hybrid DFT (HSE06) run on baddeleyite-type HfO2, Lu-Ti pair (LuHf–TiHf), charge 0, spin 1/2, about C1 symmetry, nucleus: Ti with 7 O at 1.82 to 2.24 Å, part of the defect, 2.08 Å from the atom with the most spin (remark: transition-metal guests' couplings missed their lab check; much of the isotropic part may be the PAW potential's error; the orbital term is left out, and may be large) finished: ⁴⁷Ti isotropic hyperfine coupling constant = 3.26 MHz
r2SCAN on HSE06 geometries run on rutile (O2Ti), Tc substituting for Ti (TcTi), charge -2, spin 3/2, about Cs symmetry, nucleus: Ti with 6 O at 2.00 to 2.03 Å, 3.58 Å from the atom with the most spin (remark: hardly checked against measurements for such a metal; this charge is never the stable one; much of the isotropic part may be the PAW potential's error; the orbital term is left out, and may be large; in a test radical the isotropic part was over 25% off the all-electron value) finished: ⁴⁷Ti isotropic hyperfine coupling constant = 2.29 MHz